r²SCAN predicts that the Au$_{Hg}$ defect in C1 Hg1 N2 [P2$_1$/c] (1-in-8 replacement) has a M$_{tot}$ per cell of 1 μB and a highest spin moment of any atom of 0.168 μB. DFT-LDA predicts that the P$_{S}$ defect (next to 1 Mg and 3 Zn) in Mg1 S3 Zn2 [Pmn2$_1$] (1-in-12 replacement) (remark: doubtful: the moment doesn't fit the electron count, so bands are partly filled on this k-mesh) has a M$_{tot}$ per cell of 0.758 μB and a highest spin moment of any atom of 0.351 μB. EV93 gives the neutral V$_{Sb}$ defect (site 1 of 2) in B2 P1 Sb1 [R3m] (supercell size: 32 atoms) a M$_{tot}$ per cell of 0.994 μB and a highest spin moment of any atom of 0.318 μB. r2SCAN+D3(BJ) gives the Be$_{Si}$ defect in Ba1 Si2 [P4$_3$32] (dopant: Be, 12.5%) (remark: doubtful) a M$_{tot}$ per cell of 0.156 μB and a highest spin moment of any atom of 0.053 μB. GGA-PBEsol predicts that the S$_{Sb}$ defect (site 1 of 2) in Al1 In5 P4 Sb2 [P3m1] (1-in-6 replacement) (remark: doubtful: the k-mesh, or the interpolation on it, may be too coarse) has a M$_{tot}$ per cell of 0.363 μB and a highest spin moment of any atom of 0.050 μB. SCAN predicts that the Sb$_{Sn}$ defect (next to 6 S) in Pt1 S7 Se1 Sn3 [Cm] (1-in-6 replacement) (remark: doubtful: the moment doesn't fit the electron count, so bands are partly filled on this k-mesh) has a M$_{tot}$ per cell of 0.556 μB and a highest spin moment of any atom of 0.084 μB. r²SCAN gives the Sc$_{Zn}$ defect in wurtzite ZnTe (1-in-18 replacement) (remark: doubtful: the moment doesn't fit the electron count, so bands are partly filled on this k-mesh) a M$_{tot}$ per cell of 0.750 μB and a highest spin moment of any atom of 0.462 μB. WC predicts that the neutral V$_{O}$ defect (next to 2 Ti) in Ba1 O3 Ti1 [Pm] (supercell size: 30 atoms) (remark: doubtful: the moment doesn't fit the electron count, so bands are partly filled on this k-mesh) has a M$_{tot}$ per cell of 1.471 μB and a highest spin moment of any atom of 0.355 μB.